Task: estimate the harmonic transition-state theory on rev-vdW-DF2 result for the reaction Ni(PF3)* → Ni* + PF3* on Ni-terminated δ-Ni2Si(100) (axes b < a < c) precovered with 8.6 SiCl per nm² (1.05 nm² cell) (remark: this method missed its lab check on clean surfaces' barriers; the layer rearranges into a lower form than its reference; the layer has a lower arrangement that the search missed; the layer rearranges into a higher form than its reference, and a lower one may exist).
Answer: log10 of the reverse rate coefficient in s⁻¹ per surface site at 300 °C, for unit coverages of the reacting species 5.7